Simulation summary

| crystal | symmetry | case | theory | remark | result |
|---|---|---|---|---|---|
| iridium | No. 225 | interstitial He atom, additional low-lying site, He in 3-fold Ir coordination, offset by 1.62 Å from the nearest unrelaxed Ir position | r2SCAN | - | Bader charge of He -0.09 e; Bader volume of He 2.8 Å³ |
| the reaction cyclo[CCCHCHCHCH]* + O* → cyclo[CCCCHCHCH]* + OH* on Mo(321) | - | - | RPBE//rev-vdW-DF2 | not checked against measurements | reaction energy (each species adsorbed separately) 0.63 eV |
| gas-phase reaction AlMe2(NEt2) → AlHMe2 + EtN=CHMe | - | - | ωB97M-V//PBE0-D3(BJ) in PySCF | not checked against measurements | reaction enthalpy at 298 K 166.1 kJ/mol |
| amorphous TiO2 with 4.1 OH per 100 Å² of surface | - | reaction O-H* + SiMe3(NMe2) → O-SiMe3* + HNMe2 (SiMe3(NMe2) = (dimethylamino)trimethylsilane), lateral cell area: 1.46 nm² | r2SCAN+rVV10 | one patch of a glass that a learned potential made | length of the new Si-O bond in the product 1.66 Å |